Within ωB97M-V/SMD//B3LYP-D4, the second intermediate for Si-N bond breaking in wet etching of silicon nitride by aqueous HF2⁻ (cluster model SiF3-NHSi(OH)3) (3 further explicit waters, etchant at 1 mol/L, associative path; at this point: adduct) is found to have a Wiberg bond index of the Si–N bond to the leaving group of 0.48, an IAO atomic charge at the Si centre of 2.06 e and a leaving N atom charge (IAO) of -0.99 e. The Be–vacancy pair moving on the Al sublattice in α-Al2O3 (path: the lowest for long-range travel within one plane, charge -4) was studied in r²SCAN (remark: the pair may not be bound; a rival form or path lies close; not checked against measurements), where its migration volume (positive if pressure raises the barrier) equals 5.5 Å³, its slope of migration energy vs. tensile biaxial strain in the (001) plane equals -66 meV/%, its lowest (signed) strain coefficient of the migration energy among orientations, under uniaxial tension along [100] equals -57 meV/% and its max. dE_m/dε over orientations (uniaxial stress ∥ [100], tensile ε > 0) equals 35 meV/%. the gas-phase dissociative electron attachment e⁻ + Zr(NMe2)(OH)3 → Zr(NMe2)(OH)2 + OH⁻ was studied in r2SCAN-D4//ωB97X-D3(BJ) (remark: not checked against measurements), where its thermodynamic threshold (T = 0 K) equals 3.56 eV. Within harmonic transition-state theory on rev-vdW-DF2, the reaction CH3C(O)2CHC(CH3)O* → CH3C(O)2CHC(CH2)O* + H* on Mo(111) (remark: this method missed its lab check on barriers) is found to have a 200 °C forward rate constant, log10(k/s⁻¹) of 11.6, a 300 °C forward rate constant, log10(k/s⁻¹) of 11.8, a 400 °C forward rate constant, log10(k/s⁻¹) of 11.9 and a log10 of the reverse rate coefficient in s⁻¹ per surface site at 300 °C, for unit coverages of the reacting species of 8.0. the gas-phase reaction Ti(NMe2)3(NSi2H6) → Ti(NMe2)3 + NSi2H6 (NSi2H6: disilylamido) was studied in r2SCAN-D4//PBE0-D3(BJ) (remark: not checked against measurements), where its bond strength as the dissociation enthalpy at T = 298 K equals 419.0 kJ mol⁻¹. Within r2SCAN on r2SCAN+rVV10 geometries, a surface N atom (bonded to 2 H and Si, and to In of the adsorbate; donating an H bond to N; 0.1 Å below the adsorbate-free surface's top heavy atom) beside intact adsorbed InMe3 on NH2/H-terminated Si(100)-(2×1) (one of each per dimer, all NH2 on the same side of the dimer row) (coverage 0.85 per nm²) is found to have a ground-state partial charge on N from Bader analysis of -1.63 e and a Bader charge of N with the core hole (hole charge included) of -1.47 e. Within HSE, the nitrogen-on-oxygen substitutional defect in amorphous indium-gallium-zinc oxide (In:Ga:Zn molar ratio of 1:4:1) (at an O site originally bonded to Ga at 1.80 Å, Ga at 1.81 Å, Ga at 2.03 Å, Fermi level at the conduction band minimum, against ½N2 and ½O2) (remark: a learned potential made the glass; not checked against measurements, and a related check on crystals missed; one site in one model) is found to have an energy required to form the defect in charge state -1 of 4.13 eV. An ordered monolayer of the alkyne C12H5F17 (R-C≡CH → RCC* + ½ H2, R = 1H,1H,2H,2H-perfluorodecyl) on clean copper (111) surface (2.6 molecules per nm², 1 per cell) was studied in rev-vdW-DF2 (remark: not checked against measurements), where its average reaction energy per adsorbate (uncoated surface and gas as reference, negative = favourable) equals -1.26 eV, its SAM formation energy per area vs the unfunctionalized surface and gas-phase precursor (favorable when negative) equals -3.3 eV/nm² and its substrate work function before coating equals 5.08 eV. Within CCSD(T)//ωB97X-D3(BJ), the reaction ZrOCl2(g) → ZrOCl(g) + Cl(g) (remark: not checked against measurements) is found to have a D_0 of 5.07 eV. Within r2SCAN on HSE06 geometries, a complex of the O self-interstitial and the O self-interstitial in m-HfO2 (charge -1, spin 1/2, about C1 symmetry, nucleus: O with 3 Hf at 2.04 to 2.11 Å, 2.52 Å from the atom with the most spin) (remark: this charge is never the stable one; in a test radical the isotropic part was over 25% off the all-electron value) is found to have a Fermi contact hyperfine coupling a_iso of ¹⁷O of -10.7 MHz and an axial component of the ¹⁷O hyperfine tensor, (A∥ − A_iso)/2 of -5.93 MHz. the reaction Ir(C2H4)2(Cp)* → Ir(cyclo[CCHCHCHCH])(C2H4)2* + H* on Si-terminated IrSi(011) (axes b < a < c) was studied in harmonic transition-state theory on rev-vdW-DF2 (remark: this method missed its lab check on barriers; an adsorbed state has a lower form, perhaps behind a barrier), where its 200 °C forward rate constant, log10(k/s⁻¹) equals 8.0, its 300 °C forward rate constant, log10(k/s⁻¹) equals 8.7 and its 400 °C forward rate constant, log10(k/s⁻¹) equals 9.3. the electron-induced loss of a singly charged chlorine cation from gas-phase InH2Cl leaving neutral InH2 and 2 free electrons was studied in r2SCAN-D4//ωB97X-D3(BJ) (remark: not checked against measurements), where its thermodynamic threshold (T = 0 K) equals 17.19 eV. The initial uptake of methoxo(methyl)bis(methylcyclopentadienyl)hafnium with no inhibitor on pair of bare Cu(111) and, as its reference, amorphous SiO2 with 4.1 OH/nm² (precursor at 10 Pa) was studied in transition-state theory on rev-vdW-DF2//r2SCAN+rVV10 (no better than guessing on published processes) (remark: this method missed its lab check on sticking probabilities; first steps on ideal surfaces, not a film's selectivity; one patch of a glass that a learned potential made; the limits are for a further step that takes 1 s or no time; the reference surface relaxed to a lower form; the slab has a lower form; this approach missed its lab check on selectivity; uptake on Cu(111) may be too high), where its lower bound on log10 of the ratio of uptake rates, Cu(111) to SiO2, at 150 °C equals -11.7, its lower bound on log10 of the ratio of uptake rates, Cu(111) to SiO2, at 250 °C equals -10.0, its lower bound on log10 of the ratio of uptake rates, Cu(111) to SiO2, at 350 °C equals -8.3, its maximum log10 ratio of uptake rates, Cu(111) over SiO2, at 150 °C (upper bound) equals -3.4, its maximum log10 ratio of uptake rates, Cu(111) over SiO2, at 250 °C (upper bound) equals -3.3 and its maximum log10 ratio of uptake rates, Cu(111) over SiO2, at 350 °C (upper bound) equals -2.7. Zr-substituted wurtzite Al0.75Sc0.25N (cation-site fraction 12.5%) with compensating cation vacancies (cation-site fraction 4.17%) (stress-free, one quasi-random Al28Sc12Zr6N48 cell, single domain) was studied in r2SCAN+rVV10 (remark: not checked against measurements), where its piezoelectric coefficient e33 equals 2.94 C m⁻², its piezoelectric coefficient e31 equals -0.63 C m⁻², its piezoelectric coefficient e15 equals -0.18 C m⁻² and its substrate-clamped piezoelectric coefficient (e31,f) equals -2.46 C m⁻². The reaction [C4H9O3P]H* + MoCl5 → [C4H9O3P]MoCl4* + HCl at a full inhibitor layer of butylphosphonic acid (bound by BuPO3H2 → PC4H10O3* + H*; 3.8 per nm²) on bare C54-TiSi2(001) (1.57 nm² cell, gas at 10 Pa) was studied in transition-state theory on r2SCAN+rVV10 (remark: not checked against measurements; each molecule is taken to wait as the bound ion; from a constrained structure, not a true saddle; the adsorbed precursor is ionized, so this holds only at about one per cell; the constraint may raise the top; the products lie above the transition state; the slab has a lower form; with estimated vibrations), where its Arrhenius activation energy for reaction from the adsorbed state (400 °C) equals 1.45 eV, its log10 of the pre-exponential factor for the reaction from the adsorbed state in s⁻¹ at 400 °C equals 10.7 and its common logarithm of the forward reaction rate coefficient (per second, from the adsorbed state) at 400 °C equals -0.1. A Zn atom (bonded to 4 O at 1.93 to 2.02 Å) in amorphous phase of In-Ga-Zn-O with 1:3:2 cation stoichiometry (defect-free, quenched sample 7) was studied in r²SCAN (remark: such values missed their lab check; a learned potential made the glass), where its C_Q (e²qQ/h) of ⁶⁷Zn equals 22.7 MHz and its quadrupole asymmetry parameter η equals 0.52. Within r²SCAN, B on Al's site in α-AlF3 (space group R-3c) is found to have a QTAIM charge of the B atom with the defect in the 0 charge state of 2.54 e and a QTAIM charge of the B atom with the defect in the -1 charge state of 1.78 e. Co(CO)3(NO) adsorbed on bare CoSi2(111), ending in a Si-Co-Si trilayer (coverage 0.91 per nm², intact) was studied in r2SCAN+rVV10 (remark: at best metastable, as a reacted form is lower in r2SCAN+rVV10), where its Q_Bader(adsorbate), net equals -1.64 e and its Δφ upon adsorption equals -0.09 eV. The reaction [C2H3O2]* + Hf(MeCp)2Me(OMe) → Me* + [C2H3O2]Hf(MeCp)2(OMe) (Hf(MeCp)2Me(OMe) = methoxo(methyl)bis(methylcyclopentadienyl)hafnium) at a full inhibitor layer of acetic acid (bound by AcOH + NH2* → C2H3O2* + NH3; 4.3 per nm²) on amorphous Si3N4 with 4.3 NH2 and 4.3 NH per nm² (1.16 nm² cell) was studied in r2SCAN+rVV10 (remark: an unconfirmed saddle; one patch of a glass that a learned potential made; the slab has a lower form), where its Bader charge of the reacting Si atom at the transition state equals 3.13 e, its Bader charge of the reacting O atom at the transition state equals -1.32 e, its Bader charge of the reacting Hf atom at the transition state equals 2.32 e and its Bader charge of the reacting C atom at the transition state equals -0.67 e. wurtzite AlN with Ca on 16.7% of the cation sites and Sn on 16.7% of the cation sites (stress-free, one quasi-random Al32Ca8Sn8N48 cell, single domain) was studied in DFT-LDA (remark: the same calculation in r2SCAN+rVV10 missed its lab check), where its d33 equals 9.3 pm/V, its d31 equals -4.2 pm/V, its d15 equals -5.5 pm/V and its thin-film piezoelectric coefficient d33,f along c, substrate-clamped equals 5.83 pm/V. Within HSE, interstitial B in zinc-blende GaAs (space group F-43m) (remark: a lower state may be missing; spin-orbit coupling matters here, and is left out; this method missed its lab check) is found to have a charge-state transition level (+1/−1) referenced to the VBM of 1.08 eV and a charge-state transition level (+1/−1) under the CBM of 0.27 eV. An O atom (bonded to 3 In and 1 Zn at 1.94 to 2.27 Å) in InGaZnO4 in the amorphous phase (defect-free, quenched sample 3) was studied in r²SCAN (remark: such values missed their lab check; a learned potential made the glass; the sign means little, as η is near 1), where its C_Q (e²qQ/h) of ¹⁷O equals 1.81 MHz and its quadrupole asymmetry parameter η equals 0.95. Within ωB97M-V/SMD//B3LYP-D4, the intermediate in the aqueous cleavage of the Si-C bond of Si(OH)3-C(SiH3)3 (a cluster model of SiC or SiCO) by acid hydrolysis with H3O⁺ (3 further explicit waters, etchant at 1 mol/L, associative path; at this point: adduct) (remark: a structure keeps a stray imaginary mode) is found to have a Wiberg bond index of the Si–C bond to the leaving group of 0.71, an IAO atomic charge at the Si centre of 1.79 e and a leaving C atom charge (IAO) of -1.44 e. one Sn atom on free-standing graphene with a four-atom hole (one C and its three neighbours) whose 6 rim atoms each carry one H was studied in RPBE on r2SCAN+rVV10 geometries (remark: not checked against measurements), where its Eb for penetration through the sheet, from the landing site equals 1.35 eV.